Computed values

We ran LAK on r2SCAN geometries on an O atom (bonded to 2 In and 1 Ga; 3.80 Å from the defect) at an O vacancy (charge 0; the missing O was bonded to 2 In and 1 Ga; nearest metals In at 1.7 Å, In at 1.8 Å, Ga at 2.4 Å, Ga at 3.5 Å and In at 3.7 Å) in InGaZnO4 (amorphous, quench rate = 270 K/ps) (remark: such values missed their lab check; a learned potential made the glass; includes a lasting rearrangement of the glass; the sign means little, as η is near 1) and found that its quadrupole coupling C_Q of ¹⁷O is 4.71 MHz.
We ran LAK on r2SCAN geometries on an O atom (bonded to 1 In, 1 Ga and 1 Zn; 2.99 Å from the defect) at an O vacancy (charge +2; the missing O was bonded to 1 In, 1 Ga and 2 Zn; nearest metals Zn at 1.9 Å, In at 2.4 Å, Zn at 2.8 Å, Ga at 2.8 Å and Ga at 3.6 Å) in amorphous In-Ga-Zn oxide (In:Ga:Zn = 2:1:1) (remark: such values missed their lab check; a learned potential made the glass; includes a lasting rearrangement of the glass) and found that its quadrupole coupling C_Q of ¹⁷O is 5.12 MHz.